Simulation summary

We ran r2SCAN + harmonic transition-state theory on a Si dangling bond (backed by three Si, a centre of the Pb family) near the interface of SiO$_2$ on (110)-oriented Si (0.9 Å into the Si from interface 1, total charge 0, reaction: Si• + HF → Si-F + H) (remark: one path at one site in one model; the released atom ends up bonded, not free; only H's modes are counted; no tunnelling; not checked against measurements) and found that its forward H/D kinetic isotope effect at 125 °C is 6.5, its forward H/D kinetic isotope effect at 400 °C is 2.9, its k$_r$,H/k$_r$,D at 125 °C is 2.2 and its k$_r$,H/k$_r$,D at 400 °C is 1.7. When O vacancy near the amorphous SiO$_2$/amorphous InGaZnO$_4$ interface (model 2) (1.2 Å into the amorphous InGaZnO4 from interface 1, total charge +2, reaction: H in the O vacancy + H on a nearby anion → the vacancy + H2) is calculated with r2SCAN + harmonic transition-state theory (remark: one path at one site in one model; the reactants have a lower arrangement; only H's modes are counted; no tunnelling; not checked against measurements), the forward H/D kinetic isotope effect at 125 °C is 3.2 and the forward H/D kinetic isotope effect at 400 °C is 2.1.